[harmonic transition-state theory on RPBE//rev-vdW-DF2] the reaction Ru(C2H5)Cp(CO)2* → RuCp(CO)2* + C2H5* on Ru(0001) precovered with 1.9 (Cp) per nm², 1.59 nm² cell (remark: may be too fast, as any rise to the separated fragments isn't counted): log10(reaction probability per collision from the gas) at 300 °C, site blocking by the layer ignored = -16.7
[harmonic transition-state theory on rev-vdW-DF2] O₂_ads → 2 O_ads on Rh(111) (preadsorbed acac, 1.3 nm⁻²), 1.57 nm² cell, acac: acetylacetonate (remark: this method missed its lab check on clean surfaces' barriers; any barrier to entering the layer is left out): log10(reaction probability per collision from the gas) at 300 °C, site blocking by the layer ignored = 0.0